Computed values

crystal & case & method & remark & result \\
\hline
elementary step *NH3 → *NH2 + *H on Rh(211) in the presence of 1.7 adsorbed MeCp per nm² & simulation cell of 1.78 nm² in the surface plane & rev-vdW-DF2 & the layer has a lower arrangement that the search missed & dTS(N-H), breaking bond 1.42 angstrom; abs(ν_imag) at the TS, rigid slab 1087 1/cm; q_Bader(ads) at the TS -0.07 e; E_ZPE(TS) − E_ZPE(IS) -0.16 eV \\
reaction NH* + O* → OH* + N* on Al/Cu-terminated θ-CuAl2(101) & - & rev-vdW-DF2 & - & dTS(N-H), breaking bond 1.31 angstrom; H···O distance in the TS geometry (bond making) 1.24 angstrom; abs(ν_imag) at the TS, rigid slab 1242 1/cm; q_Bader(ads) at the TS -3.06 e; E_ZPE(TS) − E_ZPE(IS) -0.13 eV \\